PBEsol run on UPt4B [P6/mmm], +1.5% biaxial strain in the (11-20) plane, other dimensions held finished: average DOS within approximately ±0.4 eV of the Fermi level = 1.428 states/eV per atom, near-EF spin polarization = 74.49 %, largest local magnetic moment (spin contribution) = 2.110 Bohr magnetons, strain energy = 10.53 meV/atom, avg. in-plane stress (+ = tension) = 6.915 GPa
BLYP run on Ru2Ir9Co [P4/mmm], at a pressure of 3 GPa finished: net magnetization = 0.05 Bohr magnetons per atom
HSE06 run on InGa6P4As3 [R3m] finished: calculated energy band gap = 1.65 eV
r2SCAN run on Ag2MgSnSTe3 [Cc] finished: crystallographic density Dx = 5.199 g/cc, average nearest-neighbor distance = 2.605 Å, a-axis length = 12.34 Å, unit-cell parameter b = 8.981 Å, lattice constant c = 8.919 Å, conventional unit cell angle β = 90.82 degrees
r2SCAN run on Ta3NbCo8Ga4 [Pm-3m], AFM stacking of FM (110) layers (remark: doubtful: it includes the strain energy of another functional's geometry) finished: energy relative to the ferromagnetically initialized state = 169.2 meV per Co atom
HSE06+D3 run on CSe2 [Pa-3], at a pressure of 3 GPa finished: enthalpy difference with respect to the P42/mnm structure = -12.10 meV/atom
MGGAC run on RbLiTeBr4Cl2 [C2] finished: average electron effective mass = 1.46 mₑ
PBEsol run on HgTe [P63/mmc] (remark: doubtful: the k-mesh, or the interpolation on it, may be too coarse) finished: a-axis length = 4.849 Å, lattice constant c = 6.603 Å, average nearest-neighbor distance = 2.800 Å, smallest first-neighbour distance of tellurium = 2.800 Å, first-shell Te bond distance (max.) = 2.800 Å
PBEsol run on Mg3Zn3S5Se [P1] finished: V/N = 21.4 A^3/atom
HSE06 run on NaScAg2Cl6 [R3] (remark: doubtful) finished: average electron effective mass = 2.38 mₑ
HSE12 run on IrRh7 [Fm-3m] (remark: without LO-TO splitting) finished: highest phonon wavenumber at q = 0 (without LO–TO splitting) = 248 cm⁻¹
SCAN+rVV10 run on BaSrFe2O6 [P4/mmm], parallel spin alignment finished: net magnetization = 0.80 Bohr magnetons per atom
MACE-MPA-0 (machine-learned potential) run on NiSn2 [I4/mcm] finished: E_form = -0.14 eV atom⁻¹
r2SCAN run on LiBa4Ta3O12 [Im-3m] (remark: doubtful) finished: hole eff. mass (directional harmonic avg.) = 1.710 mₑ
HSE06 run on In3Al2P3As2 [R3m], (0001) plane strained biaxially by -3.6% finished: a-axis length = 3.962 Å, lattice constant c = 51.40 Å, crystallographic density Dx = 4.572 g/cc, average nearest-neighbor distance = 2.448 Å, smallest first-neighbour distance of arsenic = 2.438 Å, first-shell As bond distance (max.) = 2.608 Å
PBEsol run on In2Ga3Al2N7 [R3m] finished: V/N = 12.2 A^3/atom